- Ni18AlO38 (R-3): r2SCAN meta-GGA volume 10.1 Å^3/atom